Calculated properties

Task: estimate the GLLB-SC result for ordered Sn0.25Ge0.75O2 in No. 12 (under uniaxial strain of -1% in the [100] direction).
Answer: hole effective mass (harmonic mean over directions) 1.546 mₑ

Task: estimate the revTPSS result for KBa2O6I in R-3.
Answer: hole effective mass (harmonic mean over directions) 2.397 mₑ and median optical transition energy 9.613 eV

Task: estimate the GGA-PBEsol result for Li2Lu2Pd2SiGe in R3m (remark: doubtful).
Answer: hole effective mass (harmonic mean over directions) 0.242 mₑ

Task: estimate the HSE06 result for RbMgCuTe2 in No. 119 (under uniaxial strain of +2% in the [110] direction) (remark: doubtful).
Answer: hole effective mass (harmonic mean over directions) 0.603 mₑ

Task: estimate the rev-vdW-DF2 result for PbH4 in No. 217 (remark: doubtful).
Answer: hole effective mass (harmonic mean over directions) 0.826 mₑ

Q: What does AM05 give for Mg3ZnPb2S4Se2 in No. 1?
A: The hole effective mass (harmonic mean over directions) is 1.155 mₑ.

Q: What does rev-vdW-DF2 give for sulfur(IV) oxide in No. 41 (at 0.5 GPa)?
A: The hole effective mass (harmonic mean over directions) is 1.848 mₑ.

Task: estimate the GGA-PBEsol result for KNaCdSnS4 in No. 82 (sheared by +0.75% between the [100] and [001] axes).
Answer: hole effective mass (harmonic mean over directions) 0.838 mₑ, strain energy 0.056 meV/atom and tangential stress 0.092 GPa

Q: What does GGA-PBEsol give for CdI3 in No. 5 (biaxially strained by +0.8% in the (100) plane)?
A: The hole effective mass (harmonic mean over directions) is 1.299 mₑ, the median optical transition energy is 4.602 eV, the strain energy is 0.115 meV/atom and the mean in-plane stress σ_∥ (positive = tensile) is 0.094 GPa.

Q: What does GGA-PBEsol give for Ti3Pt2NiSi3 in P3m1 (+2% uniaxial strain along [11-20]) (remark: doubtful)?
A: The hole effective mass (harmonic mean over directions) is 1.517 mₑ.

Task: estimate the GGA-PBEsol result for RaSrSTe in No. 8.
Answer: hole effective mass (harmonic mean over directions) 0.435 mₑ and ΔE vs. R3m order 18.99 meV/atom

Q: What does rVV10 give for C6H16B2Cl4N2 in No. 2 ((001) plane strained biaxially by +4.5%, remaining dimensions unchanged) (remark: doubtful)?
A: The hole effective mass (harmonic mean over directions) is 4.247 mₑ.

Q: What does optB88-vdW+U give for C5H12Cl2N4OZn in No. 2 (at 3 GPa)?
A: The hole effective mass (harmonic mean over directions) is 4.103 mₑ.

Q: What does SCAN+rVV10 give for ScSiTe3 in No. 162?
A: The hole effective mass (harmonic mean over directions) is 0.301 mₑ.

Q: What does r²SCAN give for open-framework elemental silicon (Si24) (under uniaxial strain of +1.6% in the [001] direction)?
A: The hole effective mass (harmonic mean over directions) is 0.294 mₑ, the strain energy is 2.374 meV/atom and the uniaxial stress σ (positive in tension) is 2.195 GPa.
Experimentally, unstrained Si (phase not stated) has a hole mass of 0.16 m_e (smallest effective mass).

Task: estimate the LMBJ result for BaNa2GeSSe3 in No. 8.
Answer: hole effective mass (harmonic mean over directions) 1.318 mₑ

Task: estimate the GGA-PBEsol result for Cs3AgH4 in Imm2 (remark: doubtful).
Answer: hole effective mass (harmonic mean over directions) 1.095 mₑ

Q: What does revTPSS give for BaPbTi2O6 in No. 38?
A: The hole effective mass (harmonic mean over directions) is 0.608 mₑ.

Q: What does LDA give for CsAlAsH in No. 156 (biaxially strained by +0.8% in the (0001) plane)?
A: The hole effective mass (harmonic mean over directions) is 1.160 mₑ, the strain energy is 0.739 meV/atom and the mean in-plane stress σ_∥ (positive = tensile) is 0.734 GPa.

Q: What does r²SCAN give for Cs2KYBr6 in No. 225 (biaxially strained by +1.2% in the (001) plane) (remark: doubtful)?
A: The hole effective mass (harmonic mean over directions) is 1.865 mₑ.

Q: What does TASK give for oxygen in No. 12 (remark: doubtful)?
A: The hole effective mass (harmonic mean over directions) is 2.369 mₑ.

Task: estimate the r²SCAN result for Zn5In2S8 in No. 119 (under uniaxial strain of -1.6% in the [110] direction).
Answer: hole effective mass (harmonic mean over directions) 0.554 mₑ

Task: estimate the HISS result for KAgMnCl6 in No. 149.
Answer: hole effective mass (harmonic mean over directions) 3.886 mₑ and largest local magnetic moment (spin contribution) 3.367 μ_B

Task: estimate the r²SCAN result for Sr2UZnO6 in No. 225 (remark: doubtful).
Answer: hole effective mass (harmonic mean over directions) 1.281 mₑ

Task: estimate the EV93 result for magnesium metatitanate in No. 63 (at the lattice parameters of MgSiO3).
Answer: hole effective mass (harmonic mean over directions) 0.767 mₑ

Task: estimate the optB88-vdW result for C3H9ClSi in No. 11 (at 4 GPa).
Answer: hole effective mass (harmonic mean over directions) 1.496 mₑ

Task: estimate the HLE17 result for Mg3ZnSe2Te2 in No. 160.
Answer: hole effective mass (harmonic mean over directions) 0.501 mₑ

Task: estimate the MGGAC result for InGa4AsPSb3 in No. 1.
Answer: hole effective mass (harmonic mean over directions) 0.180 mₑ

Q: What does GGA-PBEsol give for ordered Mg0.5Cd0.5O in No. 129 (remark: doubtful)?
A: The hole effective mass (harmonic mean over directions) is 0.737 mₑ.

Q: What does vdW-DF-C09 give for Cs2GeClBr3 in Immm (-2% biaxial strain in the (001) plane)?
A: The hole effective mass (harmonic mean over directions) is 0.169 mₑ.

Q: What does r²SCAN give for Cs2CdS2 in No. 72 (remark: doubtful)?
A: The hole effective mass (harmonic mean over directions) is 2.001 mₑ.

Q: What does LDA give for ordered Si0.5Ge0.5O2 in No. 65?
A: The hole effective mass (harmonic mean over directions) is 1.245 mₑ.